compound & symmetry & case & method & remark & strain along the (110) plane normal [%] \\
\hline
chalcopyrite AISe & - & (110)-plane biaxial strain: +0.5% & DFT-HSE06 & - & -0.473 \\
ZnBa2F6 & I4/mmm, tetragonal & (110)-plane biaxial strain: -3% & DFT-HSE06 & - & 3.271 \\
IrRhSrGe2 & I-4m2, tetragonal & (110)-plane biaxial strain: +0.5% & DFT-r2SCAN & - & -0.230 \\
chromium(III) nitride & I4/mmm, tetragonal & (110)-plane biaxial strain: +1% & DFT-r2SCAN & - & -0.289 \\
Ni3Pt2Mo3Mn2 & P4/mmm, tetragonal & (110)-plane biaxial strain: -1% & DFT-PBEsol & - & 1.140 \\
CuAuPt4Co2 & P4mm, tetragonal & (110)-plane biaxial strain: -1.5% & DFT-PBEsol & - & 1.837 \\
Tl2Zn4NbTa & P4/mmm, tetragonal & (110)-plane biaxial strain: +1% & DFT-r2SCAN & - & -0.662 \\
CuTi3 & Pm-3m, cubic & (110)-plane biaxial strain: -0.5% & DFT-PBEsol & doubtful & 0.774 \\
Al4IrRh3 & P4/mmm, tetragonal & (110)-plane biaxial strain: -2% & DFT-r2SCAN & - & 1.468 \\
YFeGa & P4/nmm & -2% biaxial strain in the (110) plane & DFT-r2SCAN & - & 0.932 \\
Mg2Pb2SSe3 & P4mm, tetragonal & (110)-plane biaxial strain: +3% & DFT-HSE06 & - & -0.665 \\
CuTiHf & P4/nmm, tetragonal & (110)-plane biaxial strain: -0.75% & DFT-r2SCAN & - & 0.765 \\
InSnO4 & I-4m2, tetragonal & (110)-plane biaxial strain: -2.4% & DFT-r2SCAN & - & 3.282 \\
Co2CrGe & P4/mmm, tetragonal & (110)-plane biaxial strain: -1.6% & DFT-PBEsol & - & 2.099 \\
MoRb2OCl5 & I4mm, tetragonal & (110)-plane biaxial strain: +2% & DFT-r2SCAN & - & -1.932 \\
Hf2GaRbO6 & P4/mmm, tetragonal & (110)-plane biaxial strain: +4.5% & DFT-r2SCAN & - & -2.332 \\
GaPtTi4 & I422, tetragonal & (110)-plane biaxial strain: +0.8% & DFT-r2SCAN & - & -1.224 \\
D023 InPd3 & - & (110)-plane biaxial strain: -1% & DFT-r2SCAN & - & 1.204 \\
SnCa6SiO2 & P4/mmm, tetragonal & (110)-plane biaxial strain: -2.4% & DFT-r2SCAN & - & 1.157 \\
Au2Ti & I4/mmm, tetragonal & (110)-plane biaxial strain: -0.75% & DFT-PBEsol & - & 0.455 \\
D022 Pd3Nb & - & (110)-plane biaxial strain: +1.5% & DFT-r2SCAN & - & -1.125 \\
VNbY2O8 & I-4m2, tetragonal & (110)-plane biaxial strain: +0.5% & DFT-HSE06 & - & -0.630 \\
BiGaPt2Zr2 & I-42d, tetragonal & (110)-plane biaxial strain: -1% & DFT-HSE06 & - & 0.818 \\
SnPb4S3Se2 & I4/mmm, tetragonal & (110)-plane biaxial strain: +2.4% & DFT-r2SCAN & - & -0.492 \\
Li3Ag5 & P4/mmm, tetragonal & (110)-plane biaxial strain: +1% & DFT-r2SCAN & - & -1.000 \\
Ti4FeAu3 & P4/mmm & +1.5% biaxial strain in the (110) plane & DFT-r2SCAN & - & -1.898 \\
Ba2HfO4 & I4/mmm & -0.5% biaxial strain in the (110) plane & DFT-PBEsol & - & 0.367 \\
Ag4Pd4Mg & I4/mmm, tetragonal & (110)-plane biaxial strain: -1.5% & DFT-r2SCAN & - & 2.030 \\
Mn3AuN & P-4m2 & -1.5% biaxial strain in the (110) plane & DFT-r2SCAN & - & 1.216 \\
rutile molybdenum(IV) oxide & - & (110)-plane biaxial strain: +0.75% & DFT-r2SCAN & - & -0.366 \\
Sn2Rh & I4/mcm, tetragonal & (110)-plane biaxial strain: +1% & DFT-r2SCAN & - & -0.781 \\
Cu2Sc2Ba3O5S2 & I4/mmm, tetragonal & (110)-plane biaxial strain: +1% & DFT-r2SCAN & - & -0.606 \\